- Hf2Pt2Se3STe4, two-dimensional structure: PET-OMAD-S (machine-learned potential) (remark: doubtful: the cells may differ in a second way, such as a distortion that only some of them made, so their differences needn't come from the stated change) E_mix (reference: HfPtS2Te2 and HfPtSe2Te2 sheets of the same type) -0.631 meV/atom